First-principles data

| Crystal | Symmetry | Method | Gravimetric heat of formation (RPA, exothermic positive) [kJ/g] |
|---|---|---|---|
| orthorhombic FeCo2Al8 | Immm | derived from the RPA on formation and cohesion (on r2SCAN's orbitals) | 0.808 |